Computed values

formula, case, theory, remark, formation energy in charge state -1 [eV]
fluorine interstitial (F_i) in a-In-Ga-Zn-O with In:Ga:Zn = 1:2:1, "at a site where it rests at charge -1 as a fluoride ion, with F bonded to Ga at 1.97 Å, Zn at 2.11 Å, In at 2.45 Å, Fermi level at the conduction band minimum, against ½F2", r²SCAN, a learned potential made the glass; not checked against measurements; one site in one model, -2.97